{"formula": "Ca2ZnSnO5", "sg": "Cmc21", "xc": "r²SCAN", "energy separation between the two highest valence bands [eV]": 0.00}